Calculated properties

When the gas-phase dissociation ZrF(NMe2)2 → Zr(NMe2)2 + F is calculated with PBE0-D3(BJ)//ωB97X-D3(BJ) (remark: not checked against measurements; a ground state's spin is unsure), the bond dissociation energy (BDE) at 0 K is 6.83 eV.
When methoxo(methyl)bis(methylcyclopentadienyl)hafnium adsorbed on a full inhibitor layer of trimethoxy(propyl)silane (bound by Si(nPr)(OMe)3 + H* → SiC5H13O2* + CH4O; 2.5 per nm²), less one molecule per cell, on amorphous HfO₂ with 6.7×10¹⁴ OH/cm² (1.19 nm² cell) is calculated with optB88-vdW//r2SCAN+rVV10 (remark: not checked against measurements; one patch of a glass that a learned potential made), the ΔE_ads for the molecularly adsorbed state (negative = stable) is -1.37 eV.
We ran r2SCAN meta-GGA on a freestanding 1.84 nm (110) film of copper dialuminide (I4/mcm) (17 atomic layers, both faces Al-terminated and cut 1.35 Å above the next Al layer, with 4.9 O atoms/nm² adsorbed in an ordered layer on the top face, 300 K, current along [001], by projection on atomic spheres) and found that its fraction of the ballistic conductance carried by the adsorbed O atoms is 1.3 %, its proportion of the total ballistic conductance G_bal in atomic plane 1 from the top (a plane of aluminum) is 3.7 %, its proportion of the total ballistic conductance G_bal in atomic plane 2 from the top (a plane of aluminum) is 1.5 %, its proportion of the total ballistic conductance G_bal in atomic plane 3 from the top (a plane of copper) is 12.6 %, its proportion of the total ballistic conductance G_bal in atomic plane 4 from the top (a plane of aluminum) is 2.8 % and its proportion of the total ballistic conductance G_bal in atomic plane 5 from the top (a plane of aluminum) is 5.4 %.
We ran ωB97M-V//ωB97X-D3(BJ) on the gas-phase EI fragmentation pathway IrO(OH)₂ + e⁻ → Ir(OH)₂ + O⁺ + 2e⁻ (remark: not checked against measurements; includes a large, rough spin-orbit shift; a ground state's spin is unsure; spin-contaminated) and found that its thermodynamic threshold energy at 0 K is 18.38 eV.
When the gas-phase reaction ZnI → Zn + I is calculated with a collision-limit estimate on r2SCAN-D4//PBE0-D3(BJ) (remark: not checked against measurements), the log10 of an upper bound on the high-pressure rate constant in s⁻¹ at 200 °C is 0.1, the log10 of an upper bound on the high-pressure rate constant in s⁻¹ at 300 °C is 2.5 and the log10 of an upper bound on the high-pressure rate constant in s⁻¹ at 400 °C is 4.2.
When the gas-phase dissociative ionization e⁻ + ZnH(NEt2) → ZnH⁺ + NEt2 + 2 e⁻ is calculated with ωB97M-V//ωB97X-D3(BJ) (remark: not checked against measurements), the thermodynamic threshold energy at 0 K is 10.86 eV.
When the Sb–Pb pair (neutral atoms, isolated) (lowest electronic state found, spin-unrestricted) is calculated with scalar-relativistic PBE0 (remark: unlike r2SCAN's), the net number of unpaired spins at a separation of 0.5 Å is 1.
When the vapor-phase elimination of atomic O from POI₂ to give PI₂ is calculated with r2SCAN-D4//ωB97X-D3(BJ) (remark: not checked against measurements), the bond dissociation energy (BDE) at 0 K is 5.04 eV.
When substitutional Bi solute on the Ta site at a coherent (112) twin boundary in tantalum metal (Im3̄m) (after sliding sideways from the ideal structure) is calculated with RPBE on r2SCAN geometries (remark: not checked against measurements; the reference site may not be converged), the segregation energy at the site closest to the fault plane (negative = bound) is -0.071 eV.
When CH₃CH(CH₃)O* on Rh(111) is calculated with RPBE//rev-vdW-DF2 (remark: the same calculation in rev-vdW-DF2 missed its lab check), the formation energy taking CH₄(g), H₂O(g) and H₂(g) as reference states is 3.03 eV.
When the gas-phase reaction SeH(tBu) → SeH2 + Me2C=CH2 is calculated with transition-state theory on ωB97M(2)//PBE0-D3(BJ) (remark: not checked against measurements; the program warned about an electronic state), the log10 of the high-pressure-limit unimolecular rate constant k∞ in s⁻¹ at 200 °C is -12.1, the log10 of the high-pressure-limit unimolecular rate constant k∞ in s⁻¹ at 300 °C is -7.5 and the log10 of the high-pressure-limit unimolecular rate constant k∞ in s⁻¹ at 400 °C is -4.3.
We ran r2SCAN+rVV10 on the reaction Si-C + H2 → Si-H + H-C of one molecule with one Si-C bond in amorphous SiOCN network in which 11% of the atoms are hydrogen (simulation cell Si₄₀O₄₀N₁₈C₁₀H₁₄) (at one 1.83 Å bond picked as typical, with the attacked Si bonded to 1 O, 1 N and 2 C, and the leaving C to 4 Si at angles of 105°, 107° and 117° to the bond, at the transition state) (remark: the glass is a bond-switching model; other bonds change too) and found that its Bader charge on Si at the site of attack is 2.95 e, its net Bader charge on the departing C is -2.37 e, its Bader charge q of the attacking H from the incoming molecule is -0.59 e and its partial charge (Bader) on the transferred H is 0.09 e.